{"compound": "hydroxylated monoclinic HfO2(-111) surface (2.3 terminal OH/nm², 2.3 bridging OH/nm²)", "system": "surface Hf atom (bonded to 6 O, and to O of the adsorbate; 1.5 Å below the adsorbate-free surface's top heavy atom; one of 2 alike) beside intact adsorbed Ti(OiPr)4, surface coverage 0.57 nm⁻²", "method": "r2SCAN on r2SCAN+rVV10 geometries", "Bader atomic charge q(Hf) in the electronic ground state [e]": 2.67, "Bader charge on core-ionised Hf, counting the hole's positive charge [e]": 2.82, "peak-to-peak variation of the initial-state hafnium 4f7/2 shift among like atoms [eV]": 0.14}